formula  symmetry  theory  calculated band gap [eV]
TaTi$_3$C$_2$N$_2$  No. 139  vdW-DF  0.00